DFT results

1. monoclinic HfO2 in P21/c, interstitial Ag, charge +2, spin 1/2, about Ci symmetry, nucleus: Ag with 4 O at 2.07 Å and 2 Hf at 2.59 Å, part of the defect and with the most spin: DD-PBE0 on HSE06 geometries spin density integrated over the atom's Voronoi cell 0.402 electrons